According to DFT-r2SCAN, an In atom (bonded to 5 O; 3.51 Å from the defect) at interstitial H (charge -1; as H on metal; nearest metals In at 2.0 Å, In at 2.0 Å, In at 2.5 Å, In at 3.0 Å and Zn at 3.1 Å) in amorphous mixed oxide of indium, gallium and zinc in the atomic proportions 10:1:1 (remark: not checked against measurements; a learned potential made the glass; usually not the lowest form at this charge; without the cell's charged background, about 0.2 eV higher per unit of positive charge; with the core hole its sign may differ) has an initial-state In 1s binding-energy shift (relative to its element's mean in the defect-free film) of -0.41 eV and an initial-state In 1s binding-energy shift (relative to the same atom without the defect) of -0.14 eV.
At the r²SCAN+rVV10 level, the ligand transfer F* + Al(CH3)3 → CH3* + AlF(CH3)2, which hands CH3 to the added Al atom (originally bonded to 5 F) on α-AlF3(01-12) with one added AlF3 unit (1.92 nm² cell) shows a zero-point correction to the activation barrier (from the adsorbed state) of -0.08 eV, a zero-point correction to the transition-state energy (relative to the separated reactants) of 0.06 eV, a zero-point correction to the adsorption energy before reaction of 0.13 eV and a zero-point correction to the reaction energy (from the separated reactants to the separated products) of 0.01 eV.
At the DFT-r2SCAN level, cadmium incorporated on the aluminum sublattice (Cd_Al) in sapphire (Al₂O₃) (ground-state configuration in each charge state) (remark: not checked against measurements) shows a relaxation volume (charge -1, Fermi level at the valence band top) of 12.3 Å³, a relaxation volume (charge -1, Fermi level at the conduction band bottom) of 4.4 Å³, a slope of the formation energy with tensile biaxial strain in the (001) plane (charge -1, Fermi level at the valence band top) of -450 meV/% and a slope of the formation energy with tensile strain under uniaxial stress along [100] (charge -1, Fermi level at the valence band top) of -159 meV/%.
At the detailed balance with unit sticking on rev-vdW-DF2 level, Si-terminated PtSi(011) slab (axes b < a < c) carrying adsorbed C₂H₄ (remark: this method missed its lab check on binding energies) shows a log10 of the desorption rate constant in s⁻¹ (200 °C) of -1.3, a log10 of the desorption rate constant in s⁻¹ (300 °C) of 1.9 and a log10 of the desorption rate constant in s⁻¹ (400 °C) of 4.1.
At the DFT-HSE06 level, the boron–boron complex (B_Si–B_Si) in 3C-SiC (ground-state configuration in each charge state) (remark: not checked against measurements) shows a lowest principal value of the elastic dipole (positive if it expands the crystal) (charge -1, Fermi level at the valence band top) of -18.1 eV, a middle principal value of the elastic dipole (positive if it expands the crystal) (charge -1, Fermi level at the valence band top) of -17.4 eV and a highest principal value of the elastic dipole (positive if it expands the crystal) (charge -1, Fermi level at the valence band top) of -8.9 eV.
At the transition-state theory on r²SCAN+rVV10 level, MoCl5 adsorbed on a full inhibitor layer of methanesulfonic acid (bound by MeSO3H → CH3SO3* + ½ H2; 5.9 per nm²) on clean Mo(110) surface (1.54 nm² supercell, gas pressure 10 Pa) (remark: not checked against measurements; each molecule is taken to wait as the bound ion; the adsorbed precursor is ionized, so this holds only at about one per cell; with estimated vibrations) shows a log10 of the equilibrium fractional coverage by the intact molecule, ignoring reactions (400 °C) of -2.5.
At the LAK with a full core hole on r²SCAN geometries level, an O atom (neighbours Ga at 1.82 Å (which has 5 O), Zn at 1.93 Å (4 O), In at 2.11 Å (5 O); 2.78 Å from the defect) at an O vacancy (charge +2; the missing O was bonded to 2 In and 1 Zn; nearest metals In at 2.6 Å, In at 2.6 Å, Zn at 2.9 Å, Ga at 3.1 Å and In at 3.5 Å) in amorphous In-Ga-Zn oxide (In:Ga:Zn = 3:1:1) (remark: such values missed their lab check; a learned potential made the glass; includes a lasting rearrangement of the glass) shows a shift of the onset of the O K-edge absorption (relative to the same atom without the defect) of -0.78 eV and a shift of the centroid of the O K-edge absorption (relative to the same atom without the defect) of 0.14 eV.
According to DFT-r2SCAN, an O atom (bonded to 1 In, 1 Ga and 1 Zn at 1.82 to 2.01 Å) in a-InGaZnO₄ cooled at a rate of 3 × 10¹² K/s (quenched sample no. 8, free of defects) (remark: such values missed their lab check; a learned potential made the glass) has a quadrupole coupling C_Q of ¹⁷O of 5.74 MHz and a field-gradient asymmetry η of 0.33.
At the r²SCAN-D4//ωB97X-D3(BJ) level, the gas-phase dissociative electron attachment e⁻ + Hf(CH2SiMe3)Cl3 → Hf(CH2SiMe3)Cl2⁻ + Cl (remark: not checked against measurements) shows a thermochemical threshold energy at 0 K of 4.48 eV.
According to rev-vdW-DF2, Mo5 cluster adsorbed on monolayer MoSe₂ (lowest-energy structure found, unreacted with the surface) (remark: the same calculation in r2SCAN+rVV10 missed its lab check) has a binding energy per atom against isolated adatoms (positive if bound) of 2.79 eV, an energy per atom relative to the bulk metal of 2.83 eV and a binding energy per atom against free atoms (positive if bound) of 3.93 eV.
According to PBE0-D3(BJ), gaseous Si(CH2SiMe3)Cl3 has a dipole moment of 2.62 D, a HOMO energy of -8.54 eV, a calculated HOMO-LUMO gap of 8.11 eV, a zero-point energy of 378.6 kJ/mol, a standard entropy at 298 K of 504 J/(mol K) and a harmonic wavenumber of the strongest infrared band of 859 cm-1.
According to PBE0-D3(BJ)//ωB97X-D3(BJ), the gas-phase dissociative electron attachment e⁻ + SiMe2(OSiMe3)2 → CH3Si(O)(CH3)OSi(CH3)3 + SiMe3⁻ (parent molecule: octamethyltrisiloxane) (remark: not checked against measurements) has a thermochemical threshold energy at 0 K of 4.93 eV.
At the DFT-HSE06 level, the vacancy–boron complex (Vac_Ga–B_Ga) in GaN (charge -2, spin 1/2, about C1 symmetry, nucleus: N with 1 B at 1.60 Å and 2 Ga at 1.99 to 2.00 Å, with the most spin) shows a net p spin on the atom (in its PAW sphere) of 0.553 electrons.
According to r²SCAN-D4/SMD//B3LYP-D4 with no outer waters and a literature proton hydration energy, the dissociation of C₄H₆NO₄⁻ into H⁺ and C₄H₅NO₄²⁻ in water (ligand, in any protonation state: iminodiacetate) (remark: the same calculation in ωB97M-V/SMD missed its lab check; the method's mean absolute error on like measurements is 3.4 log units) has a pKa at 25 °C of 12.8.
At the DFT-r2SCAN level, P42/nmc tetragonal HfO₂, Al on 6.25% of cation sites, compensating O vacancies on 1.56% of O sites (film constrained in plane to the (111) net of the polar phase, biaxially strained by -1%, own lowest-energy orientation, alloy modeled by one Hf₃₀Al₂O₆₃ SQS) (remark: not checked against measurements; the tetragonal cell is distorted, and is tetragonal only on average) shows a mean optical permittivity of 4.59.
At the ωB97M-V/C-PCM//B3LYP-D4 level, the aqueous wet-etch step in which water breaks the Si-Cl bond of the post-halogen-etch silicon model cluster Si(SiH₃)₃-Cl (3 additional explicit water molecules, pure water, associative mechanism) (remark: this method missed its lab check; no saddle was found, so a constrained structure stands in for it) shows a Gibbs energy of the first transition state relative to the separated reactants (Si-O forms, 25 °C) of 28.7 kJ/mol.